{"compound": "Fe5NiAl6", "space_group": "Cmmm", "system": "(010) surface plane, d_slab = 6.0 Å", "method": "DFT-PBEsol", "mean distance to the nearest neighbour [Å]": 2.436, "distance between the film's outermost nuclei [Å]": 4.333, "shortest distance between two atoms [Å]": 2.403}
{"compound": "Ga8Te2Se5S", "space_group": "P1", "system": "Bi substituting for Te (site 2 of 2), 1 in 4", "method": "DFT (LDA)", "remark": "doubtful: the moment doesn't fit the electron count, so bands are partly filled on this k-mesh", "net spin moment of the cell [μB]": 0.556, "largest spin moment on one atom [μB]": 0.246}
{"compound": "ordered HgS0.5Se0.25Te0.25", "space_group": "I-42m", "method": "hybrid DFT (HSE06)", "calculated gap between filled and empty levels [eV]": 0.000}
{"compound": "ordered In0.25Al0.75As0.125Sb0.875", "space_group": "P3m1", "method": "DFT (LDA)", "calculated gap between filled and empty levels [eV]": 0.000}
{"compound": "YRh5SnP2", "space_group": "P4/mmm", "system": "neutral nitrogen interstitial defect, 36 atoms per supercell, pure elements as reference", "method": "hybrid DFT (HSE06)", "remark": "doubtful: it includes the strain energy of another functional's geometry", "defect formation energy [eV]": 0.5}
{"compound": "ordered CsYS1.5Te0.5", "space_group": "P3m1", "system": "(11-20) surface plane, d_slab = 4.1 Å", "method": "DFT-PBEsol", "surface energy [J/m²]": 0.4}
{"compound": "RuPS", "space_group": "P21/c", "system": "(001) surface, 5.4 Å film", "method": "HISS", "calculated band gap [eV]": 0.6}
{"compound": "RhAu2Zn3", "space_group": "P4/mmm", "system": "(110) surface plane, d_slab = 6.4 Å", "method": "GAM", "work function [eV]": 4.5}
{"compound": "Zr4InN2", "space_group": "Cmcm", "system": "neutral zirconium vacancy (3-fold site), 28-atom simulation cell", "method": "DFT-PBEsol", "remark": "doubtful: it relaxed to a cell whose proportions differ from the given one's by over 8%", "density of states within about 0.4 eV of the Fermi level [states/eV per atom]": 0.416}
{"compound": "Ca5As3", "space_group": "P63/mcm", "system": "Sr substituting for Ca (14-fold site), 1 in 20", "method": "MACE-MPA-0 (machine-learned potential)", "substitution energy [eV]": 0.2}
{"compound": "B5PAs3Sb", "space_group": "R3m", "system": "(11-20) surface plane, d_slab = 3.4 Å", "method": "r²SCAN+D3(BJ)-ATM", "remark": "doubtful: it includes the strain energy of another functional's geometry", "surface energy [J/m²]": 1.1}
{"compound": "Ta3WSe8", "space_group": "Cm", "system": "free-standing 2D crystal, thickness of 2 layers", "method": "rVV10", "density of states within about 0.2 eV of the Fermi level [states/eV per atom]": 0.513}
{"compound": "Mn4ZnGaC2", "space_group": "P-6m2", "method": "DFT (r2SCAN)", "density of states within about 0.4 eV of the Fermi level [states/eV per atom]": 0.372, "spin polarisation near the Fermi level [%]": -28.34, "largest spin moment on one atom [μB]": 2.554}
{"compound": "MgScRhPd", "space_group": "F-43m", "system": "(110) surface plane, d_slab = 11.2 Å", "method": "DFT (r2SCAN)", "work function [eV]": 4.0}
{"compound": "LaMnAl3", "space_group": "R-3m", "method": "r²SCAN+rVV10", "density of states within about 0.4 eV of the Fermi level [states/eV per atom]": 0.324}
{"compound": "Ca2NbNi3As4", "space_group": "C222", "system": "lead atom occupying an arsenic lattice site (site 3 of 3), site fraction 1/12", "method": "hybrid DFT (HSE06)", "density of states within about 0.4 eV of the Fermi level [states/eV per atom]": 0.339}
{"compound": "HfTa2Ge2", "space_group": "P4/mbm", "system": "(101) surface plane, d_slab = 12.5 Å", "method": "DFT-PBEsol", "surface energy [J/m²]": 2.5}
{"compound": "YSc4", "space_group": "I4/m", "method": "DFT (r2SCAN)", "lattice constant a [Å]": 7.456, "lattice constant c [Å]": 4.780, "density [g/cm³]": 3.359, "mean distance to the nearest neighbour [Å]": 3.291, "shortest distance between two atoms [Å]": 3.275}
{"compound": "Sc4Rh2CuZn", "space_group": "R-3m", "system": "(10-10) surface, 5.3 Å film", "method": "MACE-MPA-0 (machine-learned potential)", "surface energy [J/m²]": 1.3}
{"compound": "Au8Al", "space_group": "C2/m", "system": "(100) surface plane, d_slab = 17.6 Å", "method": "HISS", "work function [eV]": 4.8}
{"compound": "PtNiAl3", "space_group": "P3m1", "system": "iridium atom occupying a platinum lattice site, site fraction 1/6", "method": "DFT (r2SCAN)", "lattice constant a [Å]": 4.112, "lattice constant c [Å]": 5.037, "mean distance from the doped site to its 11 nearest neighbours [Å]": 2.608, "change in volume per atom [%]": -0.148}
{"compound": "double perovskite MgLa2ZrO6", "method": "DFT-PBEsol", "lowest optical phonon at the zone centre (negative if imaginary) [cm⁻¹]": 84.86}
{"compound": "YSc2PtGa3Ge2", "space_group": "Amm2", "system": "(010) surface plane, d_slab = 17.8 Å", "method": "optB88-vdW", "remark": "doubtful: it includes the strain energy of another functional's geometry", "surface energy [J/m²]": 0.9}
{"compound": "HfGe2SiO8", "space_group": "Pm", "method": "DFT (r2SCAN)", "lattice constant a [Å]": 4.453, "lattice constant b [Å]": 2.913, "lattice constant c [Å]": 8.979}